First-principles data

RuFeBa₂O₆ (Fm3̄m) by HSE06 → magnetization M 0.8 Bohr magnetons per atom
NbRuO4 (Pmn21), 2 + 2 superlattice by r2SCAN → calculated density 6.322 g/cm³, average nearest-neighbor distance 1.926 Å, lattice parameter a 3.095 Å, lattice parameter b 9.420 Å, lattice constant c 4.648 Å, average distance from Ru to its 6 nearest neighbors 2.026 Å